GeSb4Te4 in P-3m1; r²SCAN+D4; E_form -0.1 eV atom⁻¹
LaOPZn in R-3m, temperature: 300; Boltzmann equation in PET-MAD, on a structure that the potential relaxed and DFT didn't; average κ_L at room temperature (MLIP, BTE) 8.34 W/mK; κ_ph at room temperature along the most thermally conductive direction, from the BTE using a machine learning potential (MLP) 9.83 W/mK; κ_L along the lowest-κ direction at room temperature (MLIP, BTE) 5.37 W/mK; κ_L,max/κ_L,min at room temperature (MLIP, BTE) 1.83; average isotopically pure lattice thermal conductivity at room temperature (BTE, machine-learning potential) 8.51 W/mK; phonon ⟨Γ/ω⟩ at room temperature (MLIP, BTE) 2.27 %